Compound, Case, Theory, Remark, Core-level N 1s binding-energy shift (relative to N bonded to 2 C and Si in gaseous SiH2(NEt2)2) [eV], Initial-state part of the N 1s shift (relative to N bonded to 2 C and Si in gaseous SiH2(NEt2)2) [eV], Final-state (screening) part of the N 1s shift (relative to N bonded to 2 C and Si in gaseous SiH2(NEt2)2) [eV]
"SiO2 (amorphous, dried, strained and exposed Si, free OH: 1.4/nm²)", "N atom (in C4H12NSi; bonded to 2 C and Si; accepting an H bond from O) of reacted SiH2(NEt2)2 (split into C4H12NSi (on O) and C4H10N (on Si)), coverage 0.69 per nm²", r²SCAN ΔSCF on r²SCAN+rVV10 geometries, "not checked against measurements; one small patch, and a learned potential made the glass; the surface is metastable, as it has a lower form; other products may be lower", 0.64, 1.29, -0.65